We ran RPBE//r2SCAN+rVV10 on the reaction OH* + EtOH → OEt* + H2O (surface group's replacement) on hydroxylated anatase TiO2(001), OH_t density = 4.7 nm⁻² (t = terminal) (A = 1.28 nm² per surface cell) (remark: not checked against measurements) and found that its adsorption energy before reaction (negative if bound) is -0.34 eV, its reaction energy (from the separated reactants to the separated products) is 0.09 eV, its reaction energy (from the separated reactants to the adsorbed products, before desorption) is 0.55 eV and its desorption energy of the gaseous product is -0.46 eV.
We ran HSE06 on r2SCAN geometries on a Zn atom (bonded to 3 O and 1 H; to 4 O without the defect; 1.94 Å from the defect) at an O vacancy holding one H (charge -1; as H on metal; the missing O was bonded to 4 Zn; nearest metals Zn at 1.7 Å, Zn at 1.7 Å, Zn at 1.9 Å, Zn at 2.3 Å and Zn at 3.2 Å) in indium zinc oxide (amorphous, 1 In per 2 Zn) (remark: such values missed their lab check; a learned potential made the glass; it may ionize in a larger cell; metals trap two of the electrons, and in HSE06 such forms are almost never as stable as charge +1) and found that its quadrupole coupling C_Q of ⁶⁷Zn is -20.0 MHz.